Calculated properties

According to r2SCAN meta-GGA, P at the B position in aluminum diboride (P6/mmm, hexagonal) (1-in-48 replacement) has a lattice parameter along the a axis of 3.003 angstrom, a c of 3.327 angstrom, a mean dopant–neighbour distance over the 3 closest atoms of 1.857 angstrom and a lattice volume change on a per-atom basis of 2.503 %.

According to r2SCAN meta-GGA, Rh3CoNi12 (P4/mmm) has a lattice parameter along the a axis of 3.579 angstrom and a c of 14.14 angstrom.

At the r2SCAN+D3(BJ) level, ZnSn₃Cd₂O₆ (Cm, monoclinic) shows a lattice parameter along the a axis of 14.26 angstrom, a cell length b of 5.496 angstrom and a c of 5.442 angstrom.

At the r2SCAN meta-GGA level, NiCuLaGe₂ (Cmme, orthorhombic) shows a lattice parameter along the a axis of 5.964 angstrom, a cell length b of 5.977 angstrom and a c of 9.831 angstrom.

At the r2SCAN meta-GGA level, Cd at the Ag position in AgBaTeF (P4/nmm, tetragonal) (doped with 12.5% cadmium) shows a lattice parameter along the a axis of 4.558 angstrom, a c of 9.812 angstrom, a mean dopant–neighbour distance over the 8 closest atoms of 3.132 angstrom and a lattice volume change on a per-atom basis of 1.596 %.

At the r2SCAN meta-GGA level, GaCuBe₂Te₄ (I-42m, tetragonal) shows a lattice parameter along the a axis of 5.848 angstrom and a c of 11.68 angstrom.

At the HSE06 hybrid DFT level, Al at the In position in chalcopyrite silver indium telluride (doped with 25% aluminum) shows a lattice parameter along the a axis of 6.498 angstrom, a c of 12.64 angstrom, a mean dopant–neighbour distance over the 4 closest atoms of 2.646 angstrom and a lattice volume change on a per-atom basis of -2.524 %.

According to r2SCAN meta-GGA, TiRh4In2Ga (P4/mmm) has a lattice parameter along the a axis of 4.309 angstrom, a c of 6.610 angstrom, a density of 10.27 g/cc, a nearest-neighbor distance averaged over all atoms of 2.710 angstrom and an avg. distance from In to its 8 NNs of 2.715 angstrom.

According to r2SCAN meta-GGA, Sn at the Ge position in Mg₆Ba₂Ge₃ (P31m, trigonal) (1-in-9 replacement) has a lattice parameter along the a axis of 8.539 angstrom, a c of 4.653 angstrom, a mean dopant–neighbour distance over the 5 closest atoms of 2.917 angstrom and a lattice volume change on a per-atom basis of 1.489 %.

According to DFT (PBEsol), Se at the Nb position in palmierite-type Nb₂Ba₃O₈ (1-in-4 replacement) has a lattice parameter along the a axis of 5.997 angstrom, a c of 21.08 angstrom, a mean dopant–neighbour distance over the 4 closest atoms of 1.792 angstrom and a lattice volume change on a per-atom basis of -0.875 %.

According to r2SCAN meta-GGA, Al at the Cd position in Zn₃CdSe₂Te₂ (P3m1, trigonal) (1-in-4 replacement) has a lattice parameter along the a axis of 4.238 angstrom, a c of 13.95 angstrom, a mean dopant–neighbour distance over the 4 closest atoms of 2.572 angstrom and a lattice volume change on a per-atom basis of -0.087 %.

At the DFT (PBEsol) level, S at the Se position in BiSc₄Te₂Se (P2/m, monoclinic) (1-in-4 replacement) shows a lattice parameter along the a axis of 7.029 angstrom, a cell length b of 4.023 angstrom, a c of 7.053 angstrom, a mean dopant–neighbour distance over the 6 closest atoms of 2.535 angstrom and a lattice volume change on a per-atom basis of -0.597 %.

At the r2SCAN meta-GGA level, AuPdCa₂ (P2₁/m, monoclinic) shows a lattice parameter along the a axis of 5.805 angstrom, a cell length b of 4.481 angstrom, a c of 7.932 angstrom, a density of 6.572 g/cc, a nearest-neighbor distance averaged over all atoms of 2.935 angstrom and a β (conventional cell) of 110.0 deg.

At the r2SCAN meta-GGA level, Mg substituting for Ca in CaF2 (Fm-3m) (1 in 16) shows a lattice parameter along the a axis of 5.410 angstrom, a mean dopant–neighbour distance over the 8 closest atoms of 2.228 angstrom and a lattice volume change on a per-atom basis of -1.626 %.

At the r2SCAN meta-GGA level, Li at the Cu position in chalcopyrite copper gallium sulfide (I-42d, tetragonal) (1-in-10 replacement) shows a lattice parameter along the a axis of 5.334 angstrom, a c of 10.51 angstrom, a mean dopant–neighbour distance over the 4 closest atoms of 2.366 angstrom and a lattice volume change on a per-atom basis of 0.561 %.

According to DFT (PBEsol), InHg₂Se (C2/m, monoclinic) has a lattice parameter along the a axis of 16.09 angstrom, a cell length b of 4.052 angstrom, a c of 6.933 angstrom, a density of 9.030 g/cc, a nearest-neighbor distance averaged over all atoms of 2.837 angstrom and a β (conventional cell) of 104.4 deg.

At the r2SCAN meta-GGA level, CoP₂O₇ (C2, monoclinic) shows a lattice parameter along the a axis of 6.561 angstrom, a cell length b of 7.787 angstrom and a c of 4.500 angstrom.

At the r2SCAN meta-GGA level, FeV₁₁ (Immm, orthorhombic) shows a lattice parameter along the a axis of 4.202 angstrom, a cell length b of 5.921 angstrom, a c of 12.43 angstrom, a density of 6.617 g/cc, a nearest-neighbor distance averaged over all atoms of 2.524 angstrom and a closest atom–atom distance of 2.499 angstrom.

According to HSE06 hybrid DFT, Cd substituting for In in La3InO6 (Cmc21) (1 in 4) has a lattice parameter along the a axis of 9.502 angstrom, a cell length b of 11.90 angstrom, a c of 5.824 angstrom, a mean dopant–neighbour distance over the 4 closest atoms of 2.194 angstrom and a lattice volume change on a per-atom basis of 0.703 %.

According to r2SCAN meta-GGA, Ir at the Al position in B20 AlPd (1-in-16 replacement) has a lattice parameter along the a axis of 4.873 angstrom, a mean dopant–neighbour distance over the 7 closest atoms of 2.727 angstrom and a lattice volume change on a per-atom basis of 0.509 %.

According to r2SCAN meta-GGA, Bi substituting for Sb (site 4 of 6) in Ga2Al2AsSb3 (Cm) (1 in 18) has a lattice parameter along the a axis of 7.414 angstrom, a cell length b of 4.286 angstrom, a c of 28.05 angstrom, a mean dopant–neighbour distance over the 4 closest atoms of 2.701 angstrom and a lattice volume change on a per-atom basis of 0.400 %.

At the r2SCAN meta-GGA level, Al₅Ni₂CoRu₂ (P4mm, tetragonal) shows a lattice parameter along the a axis of 2.948 angstrom and a c of 14.19 angstrom.

At the r2SCAN meta-GGA level, Mn at the Mo position in Al₅Mo (P6₃22, hexagonal) (1-in-6 replacement) shows a lattice parameter along the a axis of 4.855 angstrom, a c of 8.795 angstrom, a mean dopant–neighbour distance over the 12 closest atoms of 2.736 angstrom and a lattice volume change on a per-atom basis of -1.123 %.

At the r2SCAN meta-GGA level, Nb at the Zr position (site 1 of 3) in TiZr₅N₆ (C2/m, monoclinic) (1-in-15 replacement) shows a lattice parameter along the a axis of 5.542 angstrom, a cell length b of 9.595 angstrom, a c of 5.552 angstrom, a mean dopant–neighbour distance over the 6 closest atoms of 2.292 angstrom and a lattice volume change on a per-atom basis of -0.647 %.

According to r2SCAN meta-GGA, Sn at the Sb position in AlIn₂P₂Sb (Cm, monoclinic) (1-in-5 replacement) has a lattice parameter along the a axis of 7.347 angstrom, a cell length b of 12.62 angstrom, a c of 4.198 angstrom, a mean dopant–neighbour distance over the 4 closest atoms of 2.706 angstrom and a lattice volume change on a per-atom basis of 0.056 %.

At the r2SCAN meta-GGA level, Pb2TeO5 (C2/m) (remark: doubtful: two programs disagree under PBEsol) shows a lattice parameter along the a axis of 14.17 angstrom.

At the r2SCAN meta-GGA level, MnTiSc₂Si₂ (P-4m2, tetragonal) (remark: doubtful) shows a lattice parameter along the a axis of 3.846 angstrom and a c of 7.041 angstrom.

At the HSE06 hybrid DFT level, Rh at the Ge position (site 2 of 2) in alpha-germanium nitride (1-in-12 replacement) shows a lattice parameter along the a axis of 8.287 angstrom, a c of 5.923 angstrom, a mean dopant–neighbour distance over the 4 closest atoms of 1.924 angstrom and a lattice volume change on a per-atom basis of 1.473 %.

According to DFT (PBEsol), Au at the Pt position (next to 8 Pt and 4 V) in Pt₆CrV (P4/mmm, tetragonal) (1-in-24 replacement) has a lattice parameter along the a axis of 3.873 angstrom, a c of 7.744 angstrom, a mean dopant–neighbour distance over the 12 closest atoms of 2.748 angstrom and a lattice volume change on a per-atom basis of 0.464 %.

At the r2SCAN meta-GGA level, Ba at the Sr position in Sn₃GaAg₄Sr₂ (C222, orthorhombic) (1-in-6 replacement) (remark: doubtful: the k-mesh, or the interpolation on it, may be too coarse) shows a lattice parameter along the a axis of 6.627 angstrom, a cell length b of 6.608 angstrom, a c of 11.38 angstrom and a lattice volume change on a per-atom basis of 1.535 %.

According to r2SCAN meta-GGA, Pd at the Sn position in ilmenite-type calcium stannate (1-in-8 replacement) has a lattice parameter along the a axis of 5.485 angstrom, a c of 15.27 angstrom, a mean dopant–neighbour distance over the 6 closest atoms of 2.030 angstrom and a lattice volume change on a per-atom basis of -0.789 %.

According to HSE06 hybrid DFT, Hf at the Al position (site 2 of 2) in strontium dialuminate (C2/c, monoclinic) (1-in-8 replacement) has a lattice parameter along the a axis of 13.34 angstrom, a cell length b of 9.156 angstrom, a c of 5.605 angstrom, a mean dopant–neighbour distance over the 4 closest atoms of 1.986 angstrom and a lattice volume change on a per-atom basis of 4.505 %.